monoclinic Y₂Sc₆AlInN₁₀ [#6] | HSE03 (remark: doubtful: it includes the strain energy of another functional's geometry) | enthalpy of mixing ΔH_mix from the R3m end members YSc₃InN₅ and YSc₃AlN₅ 10.59 meV/atom